| Crystal | Case | Theory | Remark | Spectral weight kept by the unfolded band (at the Fermi surface) [%] | Share of the band on C (at the Fermi surface) [%] | Share of the band on the replaced atom before doping (at the Fermi surface) [%] |
|---|---|---|---|---|---|---|
| cubic BN (F-43m) containing 2.7×10²¹ cm⁻³ substitutional C on N sites (3.12% site fraction) | periodic array of neutral dopants, at the undoped r2SCAN lattice, site symmetry -43m, no spin-orbit coupling | HSE06 on r2SCAN geometries | not checked against measurements; another form is close in energy, and other methods may prefer it | 70 | 14 | 2.6 |